First-principles data

With HSE06 hybrid DFT, we obtain for F$_{8}$Li$_{2}$YZr (I$\bar{4}$) a largest magnitude of the magnetisation integrated over one Zr-centred atomic sphere of 0.50 Bohr magnetons.

With r²SCAN+U, we obtain for Li2NpMo2O10 (P-1) a magnetic moment per atom of 0.1 μB/atom.

With r²SCAN shifted to the HSE06 gap, we obtain for LiNaS (P4/nmm) an energy at which direct absorption first reaches 1 per micrometre of 4.24 eV, a theoretical onset–gap separation (E$_{onset}$ − E$_{gap}$) of 0.03 eV, an energy at which direct absorption first reaches 10 per micrometre of 5.01 eV, an α$_{dir}$(589 nm) of 0.00 per μm and an ideal solar cell efficiency for a 0.5 μm thick absorber with direct absorption only of 0.0 %.

Calculations on BiEuO$_{6}$Ra$_{2}$ (R$\bar{3}$) with r2SCAN meta-GGA yield a principal EFG component V$_{zz}$ at the Ra site of -1.58 ×10²¹ V/m², a radium electric field gradient (EFG) asymmetry parameter of 0.56, a principal EFG component V$_{zz}$ at the Bi site of -0.48 ×10²¹ V/m², a bismuth electric field gradient (EFG) asymmetry parameter of 0.27, a magnitude of e²qQ/h at the Bi site of 4.89 MHz and a maximum bismuth nuclear quadrupole resonance (NQR) frequency of 0.811 MHz.

With r2SCAN meta-GGA, we obtain for CoRhRuTa (Pmmm) an elastic shear modulus of 119 GPa, an elastic modulus of 309 GPa, a Poisson's ratio of 0.29, a density ρ of 13.3 g/cm3, a bulk modulus −V(∂P/∂V) of 248 GPa and an elastic anisotropy index Aᵁ of 1.3.

With r2SCAN meta-GGA, we obtain for Mg5Pt2Bi2 (Cmce) a perceptual lightness L* of 86, an a* value of -3, a b* (CIELAB color) of -2 and a chroma in the CIE L*a*b* colour space of 4.

Calculations on B$_{4}$CrMg (I$\bar{4}$m2) with r2SCAN meta-GGA yield an elastic shear modulus of 197 GPa, an elastic modulus of 444 GPa, a Poisson's ratio of 0.13, a density ρ of 4.01 g/cm3, a bulk modulus −V(∂P/∂V) of 197 GPa and an elastic anisotropy index Aᵁ of 0.07.

Calculations on Al$_{2}$NbRh$_{3}$ (P4/mmm) with r2SCAN meta-GGA yield an absorption cross section per unit volume of a small sphere in water from 400 to 700 nm of 14 μm²/μm³ and an absorption cross section per unit volume of a small sphere in water from 700 to 1350 nm of 5.4 μm²/μm³.

With r2SCAN meta-GGA, we obtain for AuF$_{6}$Pt (C2/c) an absolute local spin moment on Au including SOC of 0.52 Bohr magnetons and a net μ$_{spin}$ (SOC) of 0.93 μB per formula unit.

With r2SCAN meta-GGA, we obtain for BiGe$_{2}$O$_{8}$Zr (I$\bar{4}$m2) a Bi 6s contribution to N(E$_{F}$) in states per eV per Bi atom of 0.62, a Bi 6p contribution to N(E$_{F}$) in states per eV per Bi atom of 0.015, a Zr 4d contribution to N(E$_{F}$) in states per eV per Zr atom of 0.015, a Ge 4s contribution to N(E$_{F}$) in states per eV per Ge atom of 0.006, a Ge 4p contribution to N(E$_{F}$) in states per eV per Ge atom of 0.012 and an O 2p contribution to N(E$_{F}$) in states per eV per O atom of 0.19.

Calculations on BrTcTh (R$\bar{3}$m) with HSE06 hybrid DFT yield a theoretical band gap of 0.0 eV.

With r2SCAN meta-GGA, we obtain for Pd$_{13}$S$_{3}$ (Fd$\bar{3}$m) an ε$_{2}$^inter(0.5 eV) of 94, an ε$_{2}$^inter(0.75 eV) of 57, an ε$_{2}$^inter(1 eV) of 46, an ε$_{2}$^inter(1.25 eV) of 33, an ε$_{2}$^inter(1.5 eV) of 22 and an ε$_{2}$^inter(2 eV) of 18.

With r²SCAN+U+rVV10, we obtain for Br$_{8}$CaCo$_{2}$Tl (P$\bar{1}$) an atomic volume of 31 Å3/atom.

With r2SCAN meta-GGA, we obtain for AlRhY (P$\bar{6}$2m) a mean imaginary part of the interband dielectric function from 800 to 2500 nm of 44.

Calculations on AuCu$_{2}$Sc (I4/mmm) with r2SCAN meta-GGA yield a magnitude of e²qQ/h at the Cu site of 10.6 MHz and a maximum copper nuclear quadrupole resonance (NQR) frequency of 5.30 MHz.

Calculations on Al$_{2}$SnTi$_{5}$ (I4/mcm) with r2SCAN meta-GGA yield a nearest-neighbour Ti–Al distance of 2.70 Å and a nearest-neighbour Ti–Sn distance of 2.85 Å.

Calculations on Ra2BiCmO6 (C2/m) with r2SCAN meta-GGA yield an abs(m$_{s}$) on Cm (SOC) of 6.05 Bohr magnetons.

With r2SCAN meta-GGA, we obtain for Sr5Ir6O18 (Im-3) a nearest-neighbour Ir–O distance of 1.96 Å and a nearest-neighbour Sr–O distance of 2.48 Å.

With r2SCAN meta-GGA, we obtain for Ca$_{2}$Cu$_{2}$Si$_{2}$Sr (R$\bar{3}$m) a heat of formation of -0.4 eV/atom.

Calculations on AlLi$_{2}$O$_{4}$V (P$\bar{1}$) with r²SCAN+U yield an energy offset ΔE to the next same-spin valence band of 0.00 eV.

With r2SCAN meta-GGA, we obtain for Mg$_{2}$NiPtZn$_{2}$Zr$_{2}$ (P$\bar{4}$m2) an absorption cross section per unit volume of a small sphere in water from 400 to 700 nm of 15 μm²/μm³ and an absorption cross section per unit volume of a small sphere in water from 700 to 1350 nm of 5.5 μm²/μm³.

Calculations on Ti4RhIr (C2/m) with r2SCAN meta-GGA yield a total DOS at the Fermi energy calculated with SOC of 0.40 per eV per atom and a SOC-corrected cohesive energy of 5.76 eV/atom.

Calculations on Ra2InRuO6 (Fm-3m) with r2SCAN meta-GGA yield an atomic volume of 14 Å3/atom.

With r²SCAN+rVV10, we obtain for Au$_{2}$NaRb$_{3}$Sb$_{2}$ (Pm) a nearest-neighbour Au–Sb distance of 2.65 Å, a nearest-neighbour Na–Au distance of 3.45 Å, a nearest-neighbour Rb–Sb distance of 3.52 Å, a nearest-neighbour Rb–Na distance of 3.57 Å and a nearest-neighbour Rb–Au distance of 3.58 Å.